First-principles data

* FeNiB2 [Pmn21, orthorhombic], (010) facet, film 10.4 angstroms in thickness: PBE (remark: doubtful) density of states within about 0.2 eV of the Fermi energy 0.770 states/eV per atom
* Si3C [R3m, rhombohedral], (11-20) facet, film 3.4 angstroms in thickness: PBE surface energy 0.68 J m-2
* In6PN5 [P31m, trigonal], (10-10) facet, film 5.5 angstroms in thickness: r2SCAN ionization potential 5.19 eV
* NiAgIn4 [I422, tetragonal], (100) facet, film 13.6 angstroms in thickness: PBEsol electron work function 4.05 eV
* In3GaAl2N6 [Cm, monoclinic], neutral interstitial oxygen (O(i)), vs. pure elements, 36 atoms/cell: vdW-DF-C09 (remark: doubtful: it includes the strain energy of another functional's geometry) defect formation energy -0.18 eV
* TiMo2 [Fmmm, orthorhombic], (001) facet, film 19.7 angstroms in thickness: PBEsol surface energy 2.87 J m-2
* chromium monoboride [Cmcm, orthorhombic], (001) facet, film 5.8 angstroms in thickness: PBEsol mean nearest-neighbour distance 1.930 Å, film thickness (nucleus to nucleus) 4.359 Å, minimum nearest-neighbour distance 1.747 Å
* Rb2S3 [Cmc21], (100) surface, 7.4 Å film: HSE06@PBE calculated minimum direct band gap 2.760 eV
* 3R-molybdenum(IV) selenide [R3m, rhombohedral], atomically thin sheet, 2-layer slab: PET-OMAD-S+D3(BJ) (machine-learned potential) cleavage energy Ecl 0.89 J m-2
* GaAlN2 [P3m1, trigonal], carbon replacing nitrogen (C(N)) (next to 3 Al and 1 Ga), substituted fraction x = 1/18: PBE (remark: doubtful: it includes the strain energy of another functional's geometry) substitutional energy 4.21 eV
* AlGaBP3 [Pm, monoclinic]: PBE calculated electronic band gap 0.89 eV
* InGaPSb [Pm, monoclinic], lead replacing indium (Pb(In)) (site 1 of 2), substituted fraction x = 1/8: PBE (remark: doubtful: it includes the strain energy of another functional's geometry) substitutional energy 0.84 eV
* rock salt magnesia, (110) facet, film 7.5 angstroms in thickness: PBE surface energy 2.16 J m-2; vs experimental value: MgO (Fm-3m): surface energy 1.2 J/m² (298 K)
* RuIrO4 [Cmmm], P substituting for O (next to 2 Ir and 1 Ru), under -1.5% of biaxial strain in the (100) plane ({110} on the underlying tetragonal axes), 1 in 16: r2SCAN (remark: doubtful: it includes the strain energy of another functional's geometry) substitutional energy 3.13 eV
* SnGeSi4 [Imm2, orthorhombic], (010) facet, d_slab = 8.1 Å, hydrogen termination: LDA ionization potential 4.62 eV
* NbSF2 [P4/mmm, tetragonal], tantalum replacing niobium (Ta(Nb)), 25% Ta doping: PBE density of states within about 0.4 eV of the Fermi energy 0.489 states/eV per atom
* Co3Al2GeO8 [Imm2], Ni substituting for Co (6-fold site), 1 in 6: HSE06 total spin moment per cell 3 μ_B, largest on-site spin moment 2.517 μ_B
* Au3AgCu2Sn2 [Pm]: PBE heat of formation -0.04 eV/atom
* Mg3STe2 [P3m1, trigonal], (11-20) facet, film 6.5 angstroms in thickness: r2SCAN (remark: doubtful: it includes the strain energy of another functional's geometry) surface energy 0.40 J m-2
* PtNiGe2 [Pmc21, orthorhombic], (010) facet, film 18.2 angstroms in thickness: PBEsol density of states within about 0.2 eV of the Fermi energy 0.451 states/eV per atom
* lanthanum orthotantalate [P2/c, monoclinic]: HSE06@PBE calculated electronic band gap 5.85 eV
* BP, sheet: PBEsol ionization potential 5.17 eV
* nickel monoaluminide [R-3m, rhombohedral], palladium replacing nickel (Pd(Ni)), biaxially strained by +1.6% in the (0001) plane ({111} in cubic notation), substituted fraction 1/16: PBE substitutional energy -0.55 eV
* RuIr2NiSi8 [Cmmm], Ga substituting for Ir, 1 in 4: r2SCAN substitutional energy 2.58 eV